r²SCAN+rVV10 predicts that the reaction Si-H* + Si2Cl6 → Si-Cl* + SiH(SiCl3)Cl2 (ligand's swap with surface hydrogen; SiCl3 = trichlorosilyl) on Si(100)-(2×1), with one H on each dimer atom (1.18 nm² cell) has a TS bond length of the new Si-Cl bond of 2.63 Å, a TS bond length of the new Si-H bond of 1.59 Å, a TS bond length of the scissile Si-H bond of 1.69 Å and a TS bond length of the scissile Si-Cl bond of 2.40 Å.